Calculated properties

r2SCAN gives the Σ5 (210)[001] symmetric tilt coincidence-site-lattice boundary in CsCl-type RuAl with Al occupying the Ru site (substituting on the most open Ru site, one antisite atom per 1.19 nm²) (remark: not checked against measurements) a segregation energy from a substitutional site in bulk RuAl (negative if bound) of -1.61 eV.